First-principles data

hexagonal Ba5CdAl5 in P-6m2 / r2SCAN / G-modulus 16 GPa / E 41 GPa